First-principles data

crystal; symmetry; system; theory; remark; result
[Ba(H₂O)₉]²⁺ + C₃H₂O₄²⁻ = [Ba(C₃H₂O₄)(H₂O)₈] + H₂O (aqueous); -; ligand, in any protonation state: malonate; r²SCAN-D4/SMD//B3LYP-D4 with no outer waters; "the same calculation in ωB97M-V/SMD missed its lab check; the method's mean absolute error on like measurements is 10.1 log units"; log10 of the binding constant at 25 °C 5.2
otherwise H-terminated Ge(001)-(2×1); -; "reaction SiH2Cl2(g) → SiH2Cl* + Cl* (dissociative adsorption; SiH2Cl goes to the P atom and Cl to the Ge atom) at the two atoms of one dimer (bare Ge and bare P), 2.56 nm² slab cell"; rev-vdW-DF2//r²SCAN+rVV10; r2SCAN+rVV10 missed its lab check on barriers; "activation barrier (from the adsorbed state) 0.42 eV; transition-state energy (relative to the separated reactants) 0.07 eV; reverse barrier 0.44 eV; overall barrier (largest rise from any state to a later one) 0.42 eV"
amorphous mixed oxide of indium, gallium and zinc in the atomic proportions 4:1:1; -; In atom (bonded to 4 O at 2.03 to 2.20 Å), quenched, defect-free, sample ID 6; r²SCAN; "such values missed their lab check, which had only other elements; a learned potential made the glass; the sign means little, as η is near 1"; "quadrupole coupling C_Q of ¹¹⁵In -301 MHz; field-gradient asymmetry η 0.99"
hydroxyl-covered (0001) face of alpha-Al₂O₃ with 15.3 bridged OH groups/nm²; -; "band of the Al-O stretch of OH bonded to two Al and Hf (mixed with the Hf-O stretch of OH bonded to Hf; one mode per cell) at the reacting site after the step O-HfCl3* + H2O → O-HfCl2(OH)* + HCl (earlier: HfCl4 binds at O-H and loses Cl as HCl), lateral cell size 1.4 nm²"; PBEsol; "not checked against measurements; the product may have lower forms; less sure, as it couples to atoms that were held"; infrared intensity (per cell, field normal to the surface) 5.2 km/mol
AlP; F-43m; tensile axis ∥ [110], all other σ_ij = 0; r²SCAN; -; "distance between the Al-P neighbours that the load stretches most (at 0% tensile strain) 2.370 Å; distance between the Al-P neighbours that the load stretches most (at 1% tensile strain) 2.378 Å; distance between the Al-P neighbours that the load stretches most (at 2.5% tensile strain) 2.390 Å; distance between the Al-P neighbours that the load stretches most (at 5% tensile strain) 2.411 Å; distance between the Al-P neighbours that the load stretches most (at 7.5% tensile strain) 2.433 Å; distance between the Al-P neighbours that the load stretches most (at 10% tensile strain) 2.457 Å"
wurtzite AlN; -; defect pair of a Hf-on-Al substitution and a Ti-on-Al substitution, charge +1, spin 1/2, about Cs symmetry, nucleus: Ti with 4 N at 1.94 to 2.08 Å, part of the defect and with the most spin; DD-PBE0 on HSE06 geometries; "transition-metal guests' couplings missed their lab check; much of the isotropic part may be the PAW potential's error; the orbital term is left out, and may be large"; isotropic ⁴⁷Ti hyperfine coupling a 35.8 MHz
amorphous mixed oxide of indium, gallium and zinc in the atomic proportions 1:1:2; -; "O atom (bonded to 2 Ga and 1 Zn; 3.97 Å from the defect) at interstitial H (charge +1; as a hydroxyl; nearest metals Zn at 2.3 Å, Zn at 2.4 Å, Ga at 2.8 Å, Zn at 3.1 Å and Ga at 3.2 Å)"; LAK on r²SCAN geometries; "such values missed their lab check; a learned potential made the glass"; quadrupole coupling C_Q of ¹⁷O 4.92 MHz
rutile GeO₂; P4₂/mnm; defect pair of an As-on-Ge substitution and a Ge vacancy defect, charge -2, spin 1/2, about C1 symmetry, nucleus: O with 2 Ge at 1.91 to 1.92 Å, with the most spin; HSE06; -; "isotropic ¹⁷O hyperfine coupling a -51.1 MHz; axial ¹⁷O hyperfine coupling b (A∥ = a + 2b) -133 MHz; quadrupole coupling eQVzz/h of ¹⁷O -13.5 MHz; field-gradient asymmetry η 0.86; net spin on the atom (in its Voronoi cell) 0.895 electrons; net s spin on the atom (in its PAW sphere) 0.013 electrons"
additional nickel atom in an a-C:H matrix with 36 atomic percent hydrogen; -; charge q = 0, average of all cells; DD-PBE0 on r²SCAN geometries; "not checked against measurements; the glass is a bond-switching model; charge or spin leaves the guest in some cells; an electronic state is unsure; a lower path may be missing"; barrier to migrate 10 Å from its lowest site 2.55 eV
N(CH3)2 adsorbed on Si-terminated NbSi2(10-12) precovered with 5.9 N per nm²; -; 1.53 nm² cell; rev-vdW-DF2; "this method missed its lab check on clean surfaces; the surface itself rearranges; the layer has a lower arrangement that the search missed"; "formation energy (against CH4(g), NH3(g) and H2(g)) 0.53 eV; change in adsorption energy from the clean surface (positive if weaker) -0.01 eV"
non-crystalline In-Ga oxide of metal composition In:Ga = 2:1; -; "O atom (bonded to 3 In and 1 Ga; 2.49 Å from the defect) at an O vacancy with one H 4.3 Å away (charge -1; as H on metal; the missing O was bonded to 2 In and 1 Ga; the metals nearest to the vacant site are In at 1.8 Å, In at 2.0 Å, In at 2.2 Å, In at 2.3 Å and In at 3.8 Å)"; HSE06 on r²SCAN geometries; "such values missed their lab check; a learned potential made the glass; it may ionize in a larger cell; metals trap two of the electrons, and in HSE06 such forms are almost never as stable as charge +1; the sign means little, as η is near 1"; quadrupole coupling C_Q of ¹⁷O 1.08 MHz
fcc Rh Σ5(001) twist GB with Zn solute; -; on Rh sites, solute coverage 2.77 atoms/nm²; PBEsol + Landauer transport; "the same calculation in r2SCAN missed its lab check on pure metals' clean boundaries; may not be converged"; "specific resistance added to the clean boundary's 0.090 fΩ m²; specific resistance 0.511 fΩ m²; mean electron reflection probability 54.7 %; Landauer conductance per area 1.070 ×10¹⁵ S/m²"
wurtzite GaN; P6₃mc; defect pair of a Ca-on-Ga substitution and the Be interstitial, charge +1, atom: N with 1 Be at 1.59 Å, 3 Ga at 1.98 Å and 1 Ca at 2.29 Å, 1.6 Å from the defect; PBEsol ΔSCF on r²SCAN geometries; such values missed their lab check; core-level N 1s binding-energy shift (relative to the perfect crystal) 0.43 eV
clean zincblende ZnS(110); -; "etch step *ZnF + HF(g) → *ZnF-F + H (on 1 S) (HF splitting its H-F bond; once the site has reacted with 1 HF), lateral cell area of 1.22 nm²"; rev-vdW-DF2//r²SCAN+rVV10; "not checked against measurements; a barrierless path may exist; a higher saddle may lie on the way; the saddle covers only a later part of the step; the saddle covers only part of the step"; reverse barrier 0.27 eV
rutile SnO₂; P4₂/mnm; Mo-on-Sn substitution, charge 0, spin 1, about C2h symmetry, nucleus: Sn with 6 O at 2.06 to 2.07 Å, 3.72 Å from the atom with the most spin, mean of 2 alike; PBEsol on HSE06 geometries; "not a gapped ground state in this method; the isotropic part lacks core polarization"; "isotropic ¹¹⁹Sn hyperfine coupling a -222 MHz; axial ¹¹⁹Sn hyperfine coupling b (A∥ = a + 2b) -2.51 MHz"
gaseous TePh2⁻; -; doublet, anion of: diphenyltellurium; ωB97X-D3(BJ); the ion is at best metastable; "Hirshfeld charge on the Te atom -0.18 e; Hirshfeld charge on each phenyl ligand -0.41 e; Hirshfeld spin population on the Te atom 0.42; Hirshfeld spin population on each phenyl ligand 0.29"
non-crystalline Ga-Zn oxide of metal composition Ga:Zn = 1:5; -; "Zn atom (bonded to 4 O; 3.14 Å from the defect) at an O vacancy with one H 2.3 Å away (charge -1; as H on metal; the missing O was bonded to 1 Ga and 3 Zn; the metals nearest to the vacant site are Zn at 1.3 Å, Ga at 1.5 Å, Zn at 2.0 Å, Zn at 2.4 Å and Zn at 3.5 Å)"; HSE06 on r²SCAN geometries; "such values missed their lab check; a learned potential made the glass; metals trap two of the electrons, and in HSE06 such forms are almost never as stable as charge +1"; quadrupole coupling C_Q of ⁶⁷Zn 32.0 MHz
β-Si3N4(0001) with 6.0 NH2 and 6.0 NH per nm²; -; "band of the antisymmetric N-H stretch of NH2 bonded to Hf (the lower in wavenumber of 2 such; one mode per cell) at the reacting site before the step N-HfCl(NH2)2* + NH3 → N-Hf(NH2)3* + HCl (earlier: HfCl4 binds at N-H and loses Cl as HCl, then NH3 replaces the grafted group's Cl with NH2, releasing HCl (twice)), 1.5 nm² cell"; PBEsol; such values missed their lab check in r2SCAN+rVV10; harmonic wavenumber 3424 cm-1
reactant complex of the gas-phase ligand exchange Ni(tmeda)Cl2 + Al(C2H5)3 → Ni(tmeda)(C2H5)Cl + Al(C2H5)2Cl; -; "triplet; tmeda: tetramethylethylenediamine"; ωB97X-D3(BJ); -; net spin population on the first reactant's atoms 1.90
GaSb (space group F-43m) doped with Si to 1.1×10²¹ cm⁻³ (6.25% substitution of Ga); -; periodic impurity array (q = 0), undoped r2SCAN+rVV10 latt. params., w/o SOC; HSE06 on r²SCAN geometries; not checked against measurements; "shift of the valence band edge on doping (aligned at the host's cores) -0.082 eV; spectral weight kept by the valence band edge 98 %; share of the valence band edge on Si 0.7 %; shift of the conduction band edge on doping (aligned at the host's cores) -0.210 eV; spectral weight kept by the conduction band edge 90 %; share of the conduction band edge on Si 5.5 %"
TaN; Fm-3m; free-standing 0.42 nm diameter [111] nanowire, 10 atoms per repeat, as Ta5N5; r²SCAN; -; "mean change in bond length on relaxing from the ideal cut -8.6 %; largest distance between nuclei across the wire 3.0 Å"
one O atom on free-standing monolayer h-BN with a four-atom hole (one N and its three neighbours) whose 6 rim atoms are replaced by O; -; at the landing position; r²SCAN+rVV10; bonds of the sheet break open; net spin moment 0.00 μB
AlAs (space group F-43m) doped with 6.8×10²⁰ cm⁻³ Si occupying 3.12% of the Al sublattice; -; periodic dopants in charge state q = 0, undoped lattice parameters from r2SCAN, w/o SOC; r²SCAN; the same calculation in HSE06 missed its lab check; "optical effective mass (undoped host with as many electrons in rigid bands) 0.409 m_e; unscreened plasma energy (undoped host with as many electrons in rigid bands) 1.52 eV"
gas-phase ligand exchange Al(CH3CH(CH3)O)(CH3)2 + Ga(CH3)3 → Al(CH3)3 + Ga(CH3CH(CH3)O)(CH3)2; -; -; ωB97X-D3(BJ); -; "Al-O distance (reacting bond in the first reactant) 1.70 Å; Al-O Mayer bond order (reacting bond in the first reactant) 1.14; Hirshfeld charge on the Al in the first reactant 0.61 e; Ga-C distance (reacting bond in the second reactant) 1.97 Å; Ga-C Mayer bond order (reacting bond in the second reactant) 1.03; Hirshfeld charge on the Ga in the second reactant 0.52 e"